Simulation summary

With DD-PBE0 on HSE06 geometries, we obtain for iron at an interstitial site in c-Si (charge +1, spin 3/2, about C3v symmetry, nucleus: Si with 4 Si at 2.35 to 2.36 Å, 4.53 Å from the atom with the most spin, mean of 3 alike) (remark: the isotropic part lacks core polarization) an isotropic ²⁹Si hyperfine coupling a of -2.35 MHz and an axial ²⁹Si hyperfine coupling b (A∥ = a + 2b) of -0.38 MHz.
Calculations on a substitutional chromium impurity at the silicon site in alpha-quartz SiO₂ (charge 0, spin 1, about C2 symmetry, nucleus: Si with 4 O at 1.61 to 1.62 Å, 3.13 Å from the atom with the most spin, mean of 2 alike, the higher in isotropic coupling's size of 2 such) with HSE06 (remark: the isotropic part lacks core polarization) yield an isotropic ²⁹Si hyperfine coupling a of -4.83 MHz and an axial ²⁹Si hyperfine coupling b (A∥ = a + 2b) of -0.80 MHz.
Calculations on a substitutional tin impurity at the silicon site in β-Si₃N₄ (space group P6₃/m) (charge -1, spin 1/2, about Cs symmetry, nucleus: Si with 4 N at 1.69 to 1.77 Å, 3.0 Å from the atom with the most spin, mean of 2 alike) with HSE06 (remark: this charge is never the stable one; the isotropic part lacks core polarization) yield an isotropic ²⁹Si hyperfine coupling a of -2.18 MHz and an axial ²⁹Si hyperfine coupling b (A∥ = a + 2b) of -0.96 MHz.
With PBEsol on HSE06 geometries, we obtain for a substitutional arsenic impurity at the silicon site complexed with a substitutional oxygen impurity at the carbon site in 4H-SiC (space group P6₃mc) (4H polytype, charge +2, spin 1/2, on the hexagonal site of C and the quasi-cubic site of Si, about Cs symmetry, nucleus: Si with 4 C at 1.87 to 1.89 Å, 2.98 Å from the atom with the most spin) (remark: the isotropic part lacks core polarization) an isotropic ²⁹Si hyperfine coupling a of -19.0 MHz and an axial ²⁹Si hyperfine coupling b (A∥ = a + 2b) of -3.04 MHz.
Calculations on a substitutional boron impurity at the silicon site complexed with hydrogen at an interstitial site in sinoite (Si₂N₂O) (charge +1, spin 1/2, about C1 symmetry, nucleus: Si with 1 O at 1.61 Å and 3 N at 1.69 to 1.80 Å, 1.8 Å from the atom with the most spin) with PBEsol on HSE06 geometries (remark: the isotropic part lacks core polarization) yield an isotropic ²⁹Si hyperfine coupling a of 15.0 MHz and an axial ²⁹Si hyperfine coupling b (A∥ = a + 2b) of -0.12 MHz.